DFT results

## InZn6Ba2 (P-3m1)
r²SCAN+SOC results
average volume per atom: 23.0 Å³/atom

## Zr4FeRu3Co16 (P-43m)
MACE-MPA-0 (machine-learned potential) results
average volume per atom: 13.0 Å³/atom

## Zn2Sc2O5 (R3m), Pb dopant on a Sc site (Pb_Sc) (5-fold site), 1 in 8
r²SCAN+rVV10 results
remark: doubtful: it includes the strain energy of another functional's geometry
energy of substitution: 8.78 eV

## CdMgS2 (P-4m2), Au dopant on a Mg site (Au_Mg), 1 in 8
mBJ results
calculated maximum bandgap in the neighbourhood of the Fermi energy: 1.986 eV
calculated HOMO-LUMO gap: 0.583 eV

## Zn2CdO3 (Cmc21)
HSE06@PBE results
calculated bandgap: 1.87 eV

## Au2PdHf (Pmmn), neutral Hf on the Au site (Hf_Au), 32-atom cell
HSE06 results
density of electronic states g(E) within roughly 0.4 eV on either side of the Fermi level: 0.338 states/eV per atom

## Al2Mo3Ti3 (R32), (10-10) surface, 6.1 Å film
EAM (force field) results
E_surf: 1.42 J/m2

## magnesium metavanadate (C2/c), (001) surface, 10.8 Å film
r²SCAN+rVV10 results
EA: 5.49 eV